First-principles data

Ge, iron interstitial (Fe_i), charge state +1, 3 unpaired electrons by r2SCAN meta-GGA (remark: rough, as its electronic state depends on the k-points; rough, as an atom is too loosely held to be harmonic) → Fe–Ge stretching force constant for the 10th nearest Ge atom 1.0 eV/Å²